Computed values

the Σ9 (111)/(-1-15)[1-10] asymmetric tilt grain boundary in fcc Ir; PBEsol + spin-orbit coupling + Landauer transport (remark: the same calculation in r2SCAN missed its lab check); ASR (area-specific resistance): 0.539 fΩ m²; average electron reflection coefficient, incident from the (111) grain: 48.6 %; average electron reflection coefficient, incident from the (-1-15) grain: 51.9 %; conductance per area from the Landauer formula: 0.9324 ×10¹⁵ S/m²